Calculated properties

Co2PtPd (space group Pmmm), spins alternating (010) planes | DFT-PBE | mean density of states in a window of roughly ±0.4 eV centred on E_F 1.430 states/eV per atom | largest atomic spin magnetic moment 1.922 μB
TiMo3Te8 (space group P-6m2) | vdW-DF-cx | mean density of states in a window of roughly ±0.4 eV centred on E_F 0.284 states/eV per atom
ordered W0.5Mo1.5N (space group P-4m2), P-4m2 order with 33% unlike pairs | DFT-PBE | mean density of states in a window of roughly ±0.4 eV centred on E_F 0.636 states/eV per atom
PdIr3GeSi (space group Pmma) | DFT-r2SCAN | mean density of states in a window of roughly ±0.4 eV centred on E_F 0.527 states/eV per atom